When Sr8Sb4OF2 (I4/mmm) is calculated with DFT (r2SCAN), the ε$_{∞}$ (r2SCAN) is 6.79.
When Ce4AsS3 (I4/mmm) is calculated with DFT-PBEsol (remark: the magnetic order is undecided), the site magnetic moment (max.) is 0.37 μ_B, the saturation magnetic polarisation J$_{s}$ is 0.00 T, the Fermi-level spin polarization magnitude is 0.00 % and the min(E$_{non}$-FM) − E$_{FM}$ is 0.0 meV per magnetic atom.